Simulation summary

titanium aluminide (P4/mmm), vacancies created by randomly removing Al atoms, 2.9 defects per 100 lattice sites, i.e. 6% of the Al sublattice by DFT-PBEsol -> mass density 3.89 g cm⁻³, relative volume difference from the pristine crystal with the same number of sites (uncertain by 0.5 percentage points or more) -0.9 %
(0001)-oriented wurtzite Zn0.67Mg0.33O between short-circuited niobium-terminated NbN(111) electrodes, 8 cation planes thick, ordered alloy with zigzag chains of the rarer cation, rock-salt NbN strained to fit the film, single domain, planes counted from the interface that the polarization points away from by r2SCAN+rVV10 (remark: not checked against measurements; an interface reacted) -> local density of states at the Fermi energy in cation plane 7 0.014 per eV per cation, local density of states at the Fermi energy in cation plane 8 0.030 per eV per cation
strontium silver silicide SrAg2Si2 (I4/mmm) by PBEsol + Boltzmann transport (remark: the same calculation in r2SCAN missed its lab check) -> electron-phonon resistivity at 673 K along [100] 27.0 uOhm cm, phonon-limited electrical resistivity along c at 673 K 17.9 uOhm cm, directionally averaged electron-phonon resistivity at 673 K 23.1 uOhm cm
isolated neutral Ni–Bi diatomic system, lowest-lying state found, measured from the free-atom dissociation limit by scalar-relativistic Hartree-Fock (remark: not checked against measurements) -> interaction energy ΔE_int at 0.35 Å 8191.2 eV, interaction energy ΔE_int at 0.4 Å 5623.6 eV, interaction energy ΔE_int at 0.45 Å 3987.3 eV, interaction energy ΔE_int at 0.5 Å 2873.4 eV, interaction energy ΔE_int at 0.6 Å 1522.5 eV, interaction energy ΔE_int at 0.7 Å 853.9 eV
Pca2₁ ZrO2 with 3.12% Ba on cation sites, compensated by vacancies on 1.56% of O sites, (001)-oriented film at +2% epitaxial strain, biaxial, one Zr31BaO63 special quasirandom structure, uniform switching through the Pbcm phase, oxygen ions passing through the cation planes by HSE06 on r2SCAN+rVV10 geometries -> theoretical E_gap (at the transition state) 4.53 eV
gas-phase dissociation HfF3(NMe2) → HfF3 + NMe2 by PBE0-D3(BJ)//ωB97X-D3(BJ) (remark: not checked against measurements) -> dissociation energy at 0 K 3.97 eV
perovskite SrTiO3 with 1 Ti replaced by Ga and 1 O by F in a supercell of 8 formula units, Pm-symmetry configuration, lowest in energy of those found, stress σ = 0, pseudocubic directions with c ≥ b ≥ a by DFT (LDA) (remark: the same calculation in PBEsol on the r2SCAN+rVV10 structure missed its lab check) -> a-axis high-frequency permittivity ε_∞ 5.86, high-frequency relative permittivity ε_∞ in the b direction 5.68, optical permittivity ε_∞ along c 5.90
Ru(0001) (clean surface), HfCl4 adsorbed on a full inhibitor layer of benzenethiol (bound by PhSH → C6H5* + S* + ½ H2; 1.9 per nm²), less one molecule per cell,, 1.57 nm² periodic slab model by r2SCAN+rVV10 -> shortest Cl–Ru distance between the molecule and the surface (Cl in the molecule, Ru in the surface) 2.47 Å, shortest Hf–Ru distance between the molecule and the surface (Hf in the molecule, Ru in the surface) 2.54 Å, height of the precursor's Hf relative to the undisturbed layer's topmost non-H atom 0.1 Å, net Bader charge on the adsorbed molecule -0.41 e
aqueous cleavage of the Si-Si bond of Si(SiH3)(NH2)(OH)-SiH3 (a cluster model of silicon with nitrogen) by water, microsolvated by 3 additional waters, in pure water, associative channel by ωB97M-V/C-PCM//B3LYP-D4 (remark: this method missed its lab check) -> activation free energy at 25 °C (largest rise from the reactants or any earlier minimum) 77.3 kJ/mol, log10 of the per-bond transition state theory rate in s⁻¹ at 25 °C in pure H2O -0.8
reaction SiHFClBr(g) → SiHFCl(g) + Br(g) by r2SCAN-D4//ωB97X-D3(BJ) (remark: not checked against measurements) -> dissociation energy at 0 K 4.03 eV
hafnium orthosilicate (I4_1/amd), oxygen–silicon divacancy, charge -1, spin 1/2, about C1 symmetry, nucleus: O with 2 Hf at 1.92 to 1.99 Å, 2.58 Å from the atom with the most spin by hybrid DFT (HSE06) (remark: this charge is never the stable one) -> principal component of A(¹⁷O) with the smallest absolute value -6.19 MHz, ¹⁷O principal hyperfine coupling constant (middle by magnitude) -6.51 MHz, largest-magnitude principal value of the ¹⁷O hyperfine tensor -18.2 MHz, core-polarization contribution to the ¹⁷O isotropic hyperfine coupling constant 2.86 MHz
tantalum metal (Im-3m), [001] step on the (110) surface, 1 ML high, unreconstructed by RPBE on rescaled PBEsol geometries (remark: not checked against measurements; not resolved from the numerical error) -> inverse-square step repulsion constant A (A/w² contribution to the step energy per length at separation w) 252 meV Å
hydroxylated monoclinic HfO2(-111) with terminal and bridging OH densities of 2.3 and 2.3 nm⁻² respectively, band of the symmetric Hf-O stretch of OH bonded to two Hf (mixed with the symmetric Hf-O stretch of O bonded to two Hf; skeletal bend at Hf bonded to two Cl and three O; one mode per cell) at the reacting site before the step (O)2HfCl2* + H2O → (O)2HfCl(OH)* + HCl (earlier: HfCl4 binds at O-H and loses Cl as HCl, then the grafted group loses Cl as HCl to another O-H), slab model with a cell area of 1.3 nm² by r2SCAN+rVV10 (remark: less sure, as it couples to atoms that were held) -> relative contribution of the named vibration to the band 21 %
α-Al2O3 (R-3c), P on Al's site, neutral, 1e20 defects/cm³, averaged over directions by HSE06 (partly with r2SCAN force constants) + T-matrix and Boltzmann transport (remark: the same calculation in r2SCAN missed its lab check) -> phononic thermal conductivity k_ph at 200 K 51.8 W m⁻¹ K⁻¹, phononic thermal conductivity k_ph at 400 K 22.0 W m⁻¹ K⁻¹, phononic thermal conductivity k_ph at 600 K 14.8 W m⁻¹ K⁻¹
rutile cell of 16 TiO2 formula units in which 1 Ga and 1 Ta occupy Ti sites, lowest arrangement found, stress-free, space group Fmmm, the ideal rutile cell's axes a ≤ b, single domain at 0 K and fixed strain by DFT (LDA) (remark: the same calculation in r2SCAN+rVV10 missed its lab check; functionals disagree over twofold along one direction; undoped rutile TiO2 comes out much too soft) -> lowest eigenvalue of ε(0) 177, principal static dielectric constant ε_2 (ε_1 ≤ ε_2 ≤ ε_3) 206, maximum static dielectric eigenvalue ε_max 253
reaction RuBr(CO)2(g) → Ru(CO)2(g) + Br(g) by r2SCAN-D4//ωB97X-D3(BJ) (remark: not checked against measurements) -> dissociation energy at 0 K 3.60 eV